Simulation summary

r2SCAN+rVV10 predicts that one V atom on free-standing monolayer 1H-MoS2 with two neighbouring S vacancies in the upper face (where it lands from above) has a Bader charge of V of 0.93 e, a Hirshfeld moment of V of 1.56 μB, a net spin moment of 1 μB, a shortest V-Mo distance of 2.49 Å and a shortest V-S distance of 2.60 Å.
rev-vdW-DF2 with spin-orbit coupling predicts that a vertical stack of 4 WS2 monolayers in the order AbA/CaC/AcA/CbC (stacking sequence read from the bottom up, capital letters denote anions) (remark: not checked against measurements) has a share of the conduction band minimum on layer 1 from the bottom of 12 %, a share of the conduction band minimum on layer 2 from the bottom of 38 %, a share of the conduction band minimum on layer 3 from the bottom of 38 % and a share of the conduction band minimum on layer 4 from the bottom of 12 %.
LDA on r2SCAN geometries predicts that slip by 1/2[1-10] on the (111) plane in Al2Au (#225) (cut between adjacent atomic planes with a spacing of 1.74 Å) (remark: not checked against measurements) has a unstable stacking fault energy (relaxed only along the normal) of 1377 mJ/m².
rev-vdW-DF2 with HSE06 band edges gives interstitial W in zinc-blende TeZn (chemical potentials referenced to the elemental phases) (remark: a lower state may be missing; not checked against measurements) a formation energy with Fermi level in mid gap of 5.45 eV and a most stable charge with Fermi level in mid gap of 1 e.
transition-state theory on r2SCAN+rVV10 gives the reaction O-H* + HfI4 → O-HfI3* + HI at a full inhibitor layer of acetic acid (bound by AcOH + OH* → C2H3O2* + H2O; 3.4 per nm²) on amorphous SiO2 with 4.1 OH per nm² (1.45 nm² cell, gas at 10 Pa) (remark: not checked against measurements; one patch of a glass that a learned potential made; the slab has a lower form; with estimated vibrations) a Arrhenius activation energy of desorption of the gaseous product (250 °C) of 0.37 eV, a log10 of the prefactor of desorption of the gaseous product in s⁻¹ (250 °C) of 15.2 and a log10 of the rate constant of desorption of the gaseous product in s⁻¹ (250 °C) of 11.6.
PBEsol gives the band of the bend of NH bonded to two Si (the lower in wavenumber of 2 such; one mode per cell) at the reacting site after the step N-H* + SiH2I2 → N-SiH2I* + HI on β-phase Si3N4 (0001) surface with areal densities of 6.0 NH2/nm² and 6.0 NH/nm² (1.5 nm² per periodic cell) (remark: not checked against measurements; the product may have lower forms; rough, from few k-points) an infrared intensity (per cell, summed over both in-plane directions) of 200 km/mol.
r2SCAN+rVV10 gives the reaction Mo(NMe2)4 → C8H23MoN4* + H* (by C-H scission; Mo(NMe2)4 = tetrakis(dimethylamido)molybdenum) on clean (111) facet of Pt (in-plane cell area 1.07 nm²) a C-H distance at the transition state (a bond that the reaction breaks) of 1.72 Å, a lower bound on the transition state's imaginary frequency of 567 cm-1 and a zero-point correction to the transition-state energy (relative to the separated reactants) of -0.04 eV.
r2SCAN on HSE06 geometries predicts that a Cu substitutional on Al in corundum (Al2O3) (charge +1, spin 1/2, about C1 symmetry, nucleus: Cu with 6 O at 1.86 to 1.99 Å, part of the defect and with the most spin) (remark: transition-metal guests' couplings missed their lab check; much of the isotropic part may be the PAW potential's error; the orbital term is left out, and may be large) has an isotropic ⁶³Cu hyperfine coupling a of -266 MHz.
r2SCAN predicts that interstitial Mo in monoclinic HfO2 (P21/c) (net spin 0 μB at charge +6 and 1 μB at charge +5) (remark: an unsure charge correction; one charge would lose its carrier to a band; such values missed their lab check) has an emission width at 0 K (electron capture at charge +6) of 0.49 eV.
r2SCAN+rVV10//rev-vdW-DF2 predicts that the formation of SiBrCH3* and an adsorbed bromine atom from SiBr2CH3* on silicon-terminated C49-type TiSi2(021) (Miller indices for a < c < b) (remark: not checked against measurements) has a reaction energy (each species adsorbed separately) of -0.72 eV.
optB88-vdW//r2SCAN+rVV10 gives the reaction WCl5 → WCl4* + Cl* on clean (0001) facet of Co (in-plane cell area 0.84 nm²) (remark: r2SCAN+rVV10 missed its lab check on barriers; its electronic state is in doubt) an activation barrier (from the adsorbed state) of 0.11 eV.
LAK on r2SCAN geometries predicts that an O atom (bonded to 2 Ga and 1 Zn; 3.70 Å from the defect) at an O vacancy holding one H (charge -1; as H on metal; the missing O was bonded to 2 In and 2 Zn; nearest metals In at 1.7 Å, Zn at 1.8 Å, In at 2.1 Å, Zn at 2.3 Å and Ga at 3.4 Å) in low-density amorphous InGaZnO4 (5.24 g/cm³) (remark: such values missed their lab check; a learned potential made the glass; it may ionize in a larger cell; metals trap two of the electrons, and in HSE06 such forms are almost never as stable as charge +1) has a quadrupole coupling C_Q of ¹⁷O of 4.09 MHz.
rev-vdW-DF2 predicts that Rh(211) with adsorbed CCCCC (remark: this method missed its lab check) has a formation energy (against CH4(g) and H2(g)) of 7.49 eV.
r2SCAN predicts that Al-doped, O-deficient tetragonal ZrO2 (P42/nmc) with Al on 6.25% of cation sites and compensating vacancies on 1.56% of O sites (0% biaxial strain relative to the polar phase's (001) plane, lowest-energy orientation for this phase, one Zr30Al2O63 SQS cell) (remark: not checked against measurements) has a shortest edge of the pseudocubic cell of 5.054 Å, a middle edge of the pseudocubic cell of 5.081 Å and a longest edge of the pseudocubic cell of 5.276 Å.
PBEsol gives Cl migration by the vacancy mechanism in monoclinic ZrO2 (P21/c) (path: the lowest for long-range travel within one plane, on O's site, paired with a vacancy of O, charge +3) (remark: not checked against measurements) a migration barrier of 1.69 eV.
a collision-limit estimate on ωB97M(2)//PBE0-D3(BJ) gives the gas-phase reaction Bi(SMe)3 → Bi(SMe)2 + SMe (remark: not checked against measurements) a log10 of an upper bound on the high-pressure rate constant in s⁻¹ (200 °C) of -4.8, a log10 of an upper bound on the high-pressure rate constant in s⁻¹ (300 °C) of -0.6 and a log10 of an upper bound on the high-pressure rate constant in s⁻¹ (400 °C) of 2.3.
r2SCAN+rVV10 predicts that CH3F on clean RuAl(110) (not dissociated, surface concentration 1.00E14 cm-2) (remark: this method missed its lab check) has an adsorption energy (negative if bound) of -0.39 eV.
HSE06 on r2SCAN geometries gives a Ga atom (bonded to 4 O; 3.44 Å from the defect) at interstitial H (charge +1; as a hydroxyl; nearest metals In at 2.7 Å, In at 2.7 Å, Ga at 2.8 Å, In at 2.8 Å and In at 2.9 Å) in amorphous indium gallium oxide with an atomic In:Ga ratio of 1:1 (remark: such values missed their lab check; a learned potential made the glass; includes a lasting rearrangement of the glass) a quadrupole coupling C_Q of ⁷¹Ga of -20.8 MHz.
LAK + Landauer transport predicts that Mg at the Σ3 symmetric tilt GB (coherent twin, plane (112), axis [1-10]) in bcc Mo (on Mo sites, solute coverage 1.37 atoms/nm²) (remark: the same calculation in r2SCAN missed its lab check on pure metals' clean boundaries; the solute hardly binds there; the solute's site lies off the boundary plane; may not be converged) has a specific resistance added to the clean boundary's of 0.108 fΩ m², a specific resistance of 0.784 fΩ m², a mean electron reflection probability of 47.5 % and a Landauer conductance per area of 0.6055 ×10¹⁵ S/m².
r2SCAN gives a Si dangling bond (backed by two O and one Ge) near the interface of SiO2 on Ge(001) (1.1 Å into the amorphous SiO2 from interface 2, total charge 0, reaction: Si-H → bare Si + H in a nearby bond) (remark: one path at one site in one model; a route with other bond changes is lower; the same calculation in HSE06 missed its lab check) a forward barrier of 3.32 eV and a reverse barrier of 0.94 eV.
r2SCAN+rVV10 gives the reaction GeH3* → GeH2* + H* (decomposition of an adsorbed fragment; the group's H moves to a surface Ge atom that is three or more bonds from its site, and its Ge atom bonds to a surface Ge atom that is two bonds from its site) at the two atoms of one dimer (Ge-GeH3 and Ge-H) on (001)-(2×1) surface of Si with a Ge surface layer one atom thick, clean away from the reaction site (in-plane supercell area 2.36 nm²) (remark: a state with two lone dangling bonds may have a lower, spin-polarized form) a zero-point correction to the reaction energy of 0.00 eV.
HSE06 gives hafnium-doped wurtzite Al0.75Sc0.25N (18.8% of the cation sites) with 6.25% compensating cation vacancies (relaxed lattice parameters and positions (zero stress), one Al24Sc12Hf9N48 SQS, no configurational averaging) (remark: not checked against measurements) a lattice constant a of 3.431 Å and a lattice constant c of 4.612 Å.
r2SCAN gives interstitial H next to an O self-interstitial in monoclinic Ga2O3 (charge -1, atom: O with 1 H at 0.99 Å, 3 Ga at 1.90 to 2.14 Å and 4 O at 2.29 to 2.39 Å, part of the defect) a Bader charge of O (ground state) of -1.37 e.
r2SCAN predicts that an O atom (bonded to 1 In and 2 Ga at 1.82 to 2.34 Å) in non-crystalline In–Ga–Zn oxide with [In]:[Ga]:[Zn] = 2:2:1 (pristine, quenched model 7) (remark: such values missed their lab check; a learned potential made the glass) has a quadrupole coupling C_Q of ¹⁷O of -4.83 MHz and a field-gradient asymmetry η of 0.65.